Computed values

[PBEsol] Si: the Si(001) surface with 1 C, 3 O and 2 H added, structure 0c27e3: net change in energy since the start = -0.30 eV
[PBEsol] HfO2: monoclinic HfO2 with 1 N and 1 Si added, and 1 O removed, in charge state +2, structure 3aeccf: net change in energy since the start = 0.09 eV